r²SCAN+rVV10 predicts that CrSnSe3 (R-3) has a magnetic moment of 0.6 μB per atom.